Computed values

Calculations on hole-type charge carriers in hexagonal BiAgCa (P6_3mc) with r2SCAN with spin–orbit coupling (remark: The undoped crystal's own electrons and holes change the coefficient by 10 μV/K or more up to 10²⁰ per cm³ at 300 K, up to 10²⁰ at 600 K and up to 10²⁰ at 900 K, and the second set's often at heavier doping and lower temperature too. Those values, of which some even have their sign reversed, hang on the overlap, and on giving electrons and holes the same relaxation time. r2SCAN can close a real gap. HSE06 gives these bands no gap) yield a Seebeck coefficient at 600 K (doping 1e+18 per cm³) of -61 μV/K, a Seebeck coefficient at 600 K (doping 1e+19 per cm³) of -56 μV/K and a Seebeck coefficient at 600 K (doping 1e+20 per cm³) of 1 μV/K.